Computed values

At the HSE06 level, selenium substituting for sulfur (SeS) (next to 1 Sb) in a sheet of SbS2 (site fraction 1/20) (remark: doubtful: the cells may differ in a second way, such as a distortion that only some of them made, so their differences needn't come from the stated change) shows a theoretical largest Eg near the Fermi energy of 2.332 eV and a theoretical HOMO-LUMO gap of 2.332 eV.